With PBEsol, we obtain for the band of the O-H stretch of OH bonded to Hf (the 2nd highest in wavenumber of 3 such; one mode per cell) at the reacting site before the step Hf-O-H* + ZrCl4 → Hf-O-ZrCl3* + HCl (earlier: HfCl4 binds at O-H and loses Cl as HCl, then H2O replaces the grafted group's Cl with OH, releasing HCl (three times)) on α-cristobalite SiO2(101) with 4.9 single silanols per nm² (1.6 nm² cell) a mean length of the stretching bonds of 0.969 Å.